Simulation summary

[r2SCAN+rVV10 with HSE06 band edges] ordered Ga0.5Al0.5Sb in P-4m2, tetragonal, yttrium-for-gallium substitution, ordered alloy, chemical potentials referenced to the elemental phases (remark: not checked against measurements): formation energy for E_F in the middle of the band gap = -0.25 eV, q minimizing the formation energy E_f(q) at E_F = E_g/2 above the VBM = 0.00 e
[hybrid DFT (HSE06)] ordered Mg0.125Zn0.875Se in F-43m, cubic, argon in an interstitial position, ordered alloy, chemical potentials referenced to the elemental phases (remark: a lower state may be missing; not checked against measurements): formation energy for E_F in the middle of the band gap = 3.78 eV, q minimizing the formation energy E_f(q) at E_F = E_g/2 above the VBM = 0.00 e, formation energy in the 0 charge state with the Fermi level at the valence band maximum = 3.78 eV
[hybrid DFT (HSE06)] ZrO2 in Pca21, Zn on Zr's site, with the pure elements as reservoirs (remark: a hybrid suits this metal reservoir poorly; not checked against measurements): formation energy for E_F in the middle of the band gap = 7.26 eV, q minimizing the formation energy E_f(q) at E_F = E_g/2 above the VBM = -2 e, formation energy in the +2 charge state with the Fermi level at the valence band maximum = 7.71 eV, formation energy in the 0 charge state with the Fermi level at the valence band maximum = 9.96 eV, formation energy in the -2 charge state with the Fermi level at the valence band maximum = 12.79 eV
[hybrid DFT (HSE06)] ordered In0.25Al0.75P in P-43m, cubic, germanium-for-phosphorus substitution, ordered alloy, chemical potentials referenced to the elemental phases (remark: not checked against measurements): formation energy for E_F in the middle of the band gap = 2.09 eV, q minimizing the formation energy E_f(q) at E_F = E_g/2 above the VBM = -1 e, formation energy in the +1 charge state with the Fermi level at the valence band maximum = 2.24 eV, formation energy in the 0 charge state with the Fermi level at the valence band maximum = 2.52 eV, formation energy in the -1 charge state with the Fermi level at the valence band maximum = 3.29 eV
[r2SCAN+rVV10 with HSE06 band edges] rhombohedral antimony telluride, boron-for-tellurium substitution, Wyckoff 6c, CN = 3 (Sb), d_avg = 3.00 Å, μ_i = μ_i(elemental phase) (remark: an unsure finite-size correction; not checked against measurements): formation energy for E_F in the middle of the band gap = 2.66 eV, q minimizing the formation energy E_f(q) at E_F = E_g/2 above the VBM = -1 e
[hybrid DFT (HSE06)] rock-salt lead selenide in Fm-3m, cubic, niobium-for-lead substitution, Δμ_i = 0 for all elements, relative to the elemental phases (remark: a hybrid suits this metal reservoir poorly; not checked against measurements): formation energy for E_F in the middle of the band gap = 0.02 eV, q minimizing the formation energy E_f(q) at E_F = E_g/2 above the VBM = 2 e, formation energy in the +3 charge state with the Fermi level at the valence band maximum = -1.04 eV, formation energy in the +2 charge state with the Fermi level at the valence band maximum = -0.70 eV, formation energy in the +1 charge state with the Fermi level at the valence band maximum = -0.17 eV
[r2SCAN with HSE06 band edges] Al7BN8 in Cm, monoclinic, manganese in an interstitial position, ordered alloy, chemical potentials referenced to the elemental phases (remark: a lower state may be missing; not checked against measurements): formation energy for E_F in the middle of the band gap = 2.38 eV, q minimizing the formation energy E_f(q) at E_F = E_g/2 above the VBM = 1 e
[r2SCAN with HSE06 band edges] ordered inverse spinel zinc orthostannate in P4122, tetragonal, cadmium-for-zinc substitution, Wyckoff 4c, CN = 4 (O), d_avg = 1.99 Å, μ_i = μ_i(elemental phase) (remark: not checked against measurements): formation energy for E_F in the middle of the band gap = 0.78 eV, q minimizing the formation energy E_f(q) at E_F = E_g/2 above the VBM = 0.00 e